Computed values

hydroxylated α-cristobalite SiO₂(101) (single silanols, 4.9 OH/nm²), band of the O-H stretch of OH bonded to Si (one mode per cell) at the reacting site before the step Hf-O-H* + HfCl4 → Hf-O-HfCl3* + HCl (earlier: HfCl4 binds at O-H and loses Cl as HCl, then H2O replaces the grafted group's Cl with OH, releasing HCl (three times)), 1.6 nm² cell / rev-vdW-DF2 / average length of the bonds undergoing the stretching vibration 0.974 Å